Simulation summary

non-crystalline In-Ga oxide of metal composition In:Ga = 1:2, In atom (neighbours O at 2.04, 2.07, 2.13, 2.23, 2.33 and 2.59 Å; nearest metal Ga at 3.15 Å; 2.71 Å from the defect) at interstitial H (charge +1; as a hydroxyl; nearest metals Ga at 2.5 Å, Ga at 2.7 Å, Ga at 2.7 Å, In at 2.7 Å and Ga at 3.3 Å) by LAK ΔSCF on r²SCAN geometries (remark: not checked against measurements; a learned potential made the glass; without the cell's charged background, about 0.2 eV higher per unit of positive charge) -> XPS chemical shift ΔEb of the In 3d level relative to its mean in the defect-free film 0.00 eV